Crystal & Symmetry & Case & Method & Remark & Highest zone-center phonon [cm-1] \\
\hline
VCa₂O₄ & I4/mmm & constrained to the Sr₂VO₄ lattice & GGA-PBEsol & without LO-TO splitting & 563 \\
TiPtAl2 & P4/mmm & - & PET-OMAD-S (machine-learned potential) & without LO-TO splitting & 389 \\
Sc₃Na₂KSe₆ & Cm & - & r²SCAN & without LO-TO splitting & 292 \\
AlY₂Si₂ & Immm & - & GGA-PBEsol & without LO-TO splitting & 373 \\
Rb2NbMnF6 & Fm-3m & - & MACE-MPA-0 (machine-learned potential) & without LO-TO splitting & 354 \\
Sn₃HfS₃Se₅ & P3m1 & - & rVV10 & without LO-TO splitting & 297 \\
MoSr₂O₅ & C2 & under an applied pressure of 6 GPa & r²SCAN & without LO-TO splitting & 827 \\
Ta₄Ti & R-3m & (0001) in-plane biaxial strain of -1.2% & GGA-PBEsol & without LO-TO splitting & 196 \\
Pb₂TeBr₂ & R-3m & constrained to the Pb₂TeI₂ lattice & r²SCAN+rVV10 & without LO-TO splitting & 123 \\
Hg₃Ti₂Hf & P4/mmm & - & vdW-DF3-opt2 & without LO-TO splitting & 194 \\
hcp Fe & P63/mmc & -1.5% biaxial strain in the (11-20) plane & EAM (force field) & without LO-TO splitting & 274 \\
SnHg₂GeSb₄ & I-4 & - & SevenNet-0 (machine-learned potential) & without LO-TO splitting & 170 \\
BaPdZnAl & R3m & - & PET-OMat-S (machine-learned potential) & without LO-TO splitting & 264 \\
Zn₃Pt & P6₃/mmc & - & PET-MAD-S 1.6 (machine-learned potential) & without LO-TO splitting & 219 \\
Cs2BiOF5 & I4mm & on the lattice of Cs2SbOF5 & r²SCAN & without LO-TO splitting & 685 \\
ZnHg4SSeTe3 & Cm & on the lattice of CdHg4SSeTe3 & PET-MAD-S 1.6+D3(BJ) (machine-learned potential) & without LO-TO splitting & 226 \\
Cs₆Te₂SeS & P3 & - & r²SCAN & without LO-TO splitting & 367 \\
KCd2BO3BrCl & R3 & on the lattice of RbCd2BO3BrCl & HSE & without LO-TO splitting & 1252 \\
Ga₂ZnSiAs₄ & I-42m & (100) in-plane biaxial strain of -1% & HISS & without LO-TO splitting & 416 \\
TaRuN2 & P321 & - & GGA-PBEsol & without LO-TO splitting & 660 \\
Ga₂Sc & Cmcm & - & HSE & without LO-TO splitting & 276 \\
AgPS & Pnma & (001) in-plane biaxial strain of +1.2% & GGA-PBEsol & without LO-TO splitting & 497 \\
BeCd2Hg3Te6 & P3m1 & - & GGA-PBEsol & without LO-TO splitting & 456 \\
W₃Ti₂Ta & Amm2 & - & GGA-PBEsol & without LO-TO splitting & 267 \\
BaYPt2 & P4/mmm & - & HSE & without LO-TO splitting & 174 \\
Li₃H₃I₂ClBr₃ & Cm & (001) in-plane biaxial strain of +1% & GGA-PBEsol & without LO-TO splitting & 2381 \\
LiNbO2 & P63/mmc & +2% biaxial strain in the (10-10) plane & HISS & without LO-TO splitting & 742 \\
Al₂RhNi & P4/mmm & - & PET-OMat-S (machine-learned potential) & without LO-TO splitting & 349 \\
B2 PtAl & Pm-3m & - & BEEF-vdW & without LO-TO splitting & 209 \\
Sn₂Cu & Pnnm & - & MACE-MPA-0 (machine-learned potential) & doubtful: it relaxed to a cell whose proportions differ from the given one's by over 8%; without LO-TO splitting & 188 \\
NbCo₂Si₃ & P-4m2 & - & HSE & without LO-TO splitting & 396 \\
In₂Pt₂CdMg & P-4m2 & - & PET-OMAD-S (machine-learned potential) & without LO-TO splitting & 235 \\